- (0001)-oriented wurtzite-type AlN between Ru(0001) electrodes at zero bias, 8 cation planes thick, hcp Ru strained to fit the film, abrupt single-domain model, with 2/3 N added for each outermost cation at its top interface, polarized away from the top interface, at the interface that the polarization points away from: r²SCAN+rVV10 (remark: not checked against measurements) areal density of N-N bonds 8.0 per nm², shortest length of N-N bonds 1.42 Å, mean length of N-N bonds 1.44 Å